{"formula": "H interstitial near where Al2O3 meets the (0001) face of GaN", "case": "in a-Al2O3, 3.7 Å from interface 1 with the Ga face (0001) of GaN, relaxed with 1 O bond(s) at charge +1 and 1 Al bond(s) at charge -1", "xc": "HISS", "remark": "one site in one model; its depth differs with its charge; the same calculation in HSE06 missed its lab check", "ε(+1/-1) − E_VBM, GaN [eV]": 3.25}